formula; symmetry; method; result
Mn5Bi2Se2; P-3m1; r2SCAN+rVV10; formation energy -0.3 eV per atom
Na2CdO2; C2/c; r²SCAN; "density 4.23 g/cm³; energy above competing phases -2 meV/atom; cohesive energy 3.13 eV/atom"